Computed values

- Ni3Co4 (space group I4/mmm): GGA-PBEsol mass density 9.423 g cm⁻³, ⟨dNN⟩ 2.438 Å, cell length a 2.443 Å, lattice parameter c 24.31 Å, average of the 12 shortest interatomic distances from the Co site 2.443 Å
- La2FeAlO6 (space group R-3): GGA-PBE (remark: doubtful) largest single-site spin moment (m_max) 2.210 μB
- RbKCl2 (space group P4/mmm), +1.5% uniaxial strain along [100]: r2SCAN meta-GGA mean atomic volume 34.0 Å³ per atom
- SnCdSSe (space group R3m): GGA-PBE (remark: doubtful: the gap is so narrow that the bands may be crossed or inverted) calculated lowest direct band-gap energy E_dir 0.541 eV
- TiTaW2Mo4 (space group P4/mmm): PET-OMAD-S (machine-learned potential) elastic stiffness c44 66.85 GPa
- VW2NbS8 (space group Pmm2), -1% uniaxial strain along [100]: PBE+D3(BJ) electronic DOS in a window of about ±0.4 eV centered on the Fermi energy 0.312 states/eV per atom, spin polarisation in the vicinity of the Fermi level -12.82 %, strain energy 1.217 meV per atom, σ (uniaxial, tension positive) -2.068 GPa
- La2NiSnO6 (space group P2_1/c), ferromagnetic (001) sheets with alternating magnetization: GGA-PBE largest single-site spin moment (m_max) 1.536 μB, relative energy E_rel (FM-initialized state taken as zero) -10.94 meV per Ni atom
- NaCrRhO4 (space group Imma): PBE+U net magnetic moment μ 0.00 μ_B/atom